Computed values

Within rev-vdW-DF2, RuH2(PF3)2(ads) on RuAl(100) with Al termination (remark: some starts fell apart, so it may be short-lived) is found to have a shortest bond from adsorbate Ru to surface Al of 2.66 Å, a shortest bond from adsorbate Ru to surface Ru of 3.08 Å, a shortest bond from adsorbate H to surface Al of 1.82 Å, a Ru-P bond length within the adsorbate of 2.19 Å, a longest F-P bond length within the adsorbate of 1.60 Å and a Ru-H bond length within the adsorbate of 1.72 Å.